First-principles data

NbPtTa2 [P4/mmm] | PET-OMat-S (machine-learned potential) (remark: without LO-TO splitting) | highest Γ-point phonon frequency 216 cm-1
La5YAl2C2 [I4/mmm] | r2SCAN (remark: doubtful: the cell and its end members may not have kept one structure) | formation energy referenced to the Pm-3m phases of Y3AlC and La3AlC 17.42 meV atom⁻¹